Fe2Co13 [C2/m, no. 12]; r2SCAN; formation energy -0.05 eV/atom
Zr4GaP [P4/mcc, no. 124], (112) slab; r2SCAN+rVV10; WF 3.54 eV
YAlTeO6 [P312], (2-1-12) surface; r2SCAN; E_surf 1.44 J m-2
ZrVGe [I4/mmm]; PBEsol; formation energy -0.73 eV/atom